First-principles data

Compound, Space group, Case, Functional, Energy of substitution [eV]
CdZnSiO₄, "I2₁2₁2₁, no. 24", "Sb substitutional on Si (SbSi), on 1 of 4 sublattice sites", MACE-MPA-0 (machine-learned potential), 5.07